Formula; Symmetry; Case; Functional; Remark; Result
MgCdCo2O4; Cmmm; -; LDA; -; "N(E) within ~0.2 eV of EF 1.232 states/eV per atom; electron spin polarization in an energy window around EF -73.96 %; max. atomic spin moment ms 2.381 μB"
Ca3Sr2Ba; P4/mmm; (100) plane strained biaxially by +2%; HSE06; -; "N(E) within ~0.2 eV of EF 1.216 states/eV per atom; strain energy per atom 0.611 meV per atom; mean in-plane stress σ∥ (positive = tensile) 0.006 GPa"
CuRu2Ti3; P4/mmm; -; SG4; -; N(E) within ~0.2 eV of EF 0.712 states/eV per atom
Sb2AsTe; R-3m; on the lattice of Bi2AsTe; TM; doubtful; "N(E) within ~0.2 eV of EF 0.607 states/eV per atom; average Fermi velocity 9.029 10⁵ m/s"
TaZnAl2; I-4m2; -; r²SCAN; -; "N(E) within ~0.2 eV of EF 0.318 states/eV per atom; average Fermi velocity 5.874 10⁵ m/s; arithmetic mean of the Voigt and Reuss shear moduli 92.09 GPa; polycrystalline Young's modulus (Hill) 226.0 GPa; ΔE relative to I4/mmm 6.63 meV per atom; isotropic Poisson ratio (VRH) 0.227"
CoFeB2; Amm2; -; AM05; -; "N(E) within ~0.2 eV of EF 0.700 states/eV per atom; average Fermi velocity 1.975 10⁵ m/s; electron spin polarization in an energy window around EF -32.18 %; max. atomic spin moment ms 0.814 μB"
AlCu2Ag2; Imm2; -1% [100] uniaxial strain; LDA; -; N(E) within ~0.2 eV of EF 0.269 states/eV per atom
Sr2Co2GeSi; P4mm; -; PBEsol; -; N(E) within ~0.2 eV of EF 0.584 states/eV per atom
Re3Se2Te4; P-6m2; -; rVV10; -; "N(E) within ~0.2 eV of EF 0.831 states/eV per atom; electron spin polarization in an energy window around EF 29.53 %; max. atomic spin moment ms 0.711 μB"
Ti3HfC3Si; R3m; +1% [0001] uniaxial strain; PBEsol; -; "N(E) within ~0.2 eV of EF 0.302 states/eV per atom; strain energy per atom 1.204 meV per atom; uniaxial stress (+ tensile, − compressive) 3.107 GPa"
AlNi2Ca; P4/mmm; -; WC; -; N(E) within ~0.2 eV of EF 0.573 states/eV per atom
PtRu3; Imm2; under +4.5% shear between [100] and [010]; r²SCAN; -; "N(E) within ~0.2 eV of EF 1.028 states/eV per atom; average Fermi velocity 3.980 10⁵ m/s; strain energy per atom 10.06 meV per atom; shear stress component 5.166 GPa"
Ni5GaSe2; I4/mmm; -3% biaxial strain in the (001) plane; LDA; -; N(E) within ~0.2 eV of EF 0.485 states/eV per atom
InNbTaB; P-3m1; using the TaNbInC cell parameters; MGGAC; -; N(E) within ~0.2 eV of EF 0.213 states/eV per atom
Ru2CaS5O; Cm; +2% [100] uniaxial strain; PBEsol; -; "N(E) within ~0.2 eV of EF 0.358 states/eV per atom; strain energy per atom 1.761 meV per atom; uniaxial stress (+ tensile, − compressive) 1.846 GPa"
Hf4Ti2SiGe3; Amm2; +2.4% uniaxial strain along [100], other dimensions held; r²SCAN; -; "N(E) within ~0.2 eV of EF 0.769 states/eV per atom; strain energy per atom 7.412 meV per atom; uniaxial stress (+ tensile, − compressive) 5.351 GPa"